First-principles data

| Crystal | Space group | Case | Theory | Remark | Result |
|---|---|---|---|---|---|
| MgMnF4(001) surface | No. 15 | 3.6 Å thick film | r²SCAN+rVV10 | - | largest spin moment on one atom 4.420 μB |
| Pb2CdSeTe2(010) surface | No. 44 | 9.3 Å thick film | GGA-PBEsol | - | ionization energy 4.43 eV |
| Cr2Hf2C3 | No. 2 | Mn-on-Cr substitution (MnCr), sublattice concentration 1/10 | r²SCAN | doubtful: it includes the strain energy of another functional's geometry | substitution energy -0.17 eV |
| Rb2OsF6 | No. 225 | neutral Os monovacancy (VOs), 36-atom supercell | HSE | - | density of states within about 0.4 eV of the Fermi level 0.152 states/eV per atom; spin polarisation near the Fermi level 100 %; net spin moment of the cell 8 μB; largest spin moment on one atom 1.732 μB |